We ran r2SCAN+rVV10 on Ca2OCl2 (#164) and found that its density is 2.66 g/cm³, its energy above competing phases is 169 meV/atom and its cohesive energy is 4.83 eV/atom.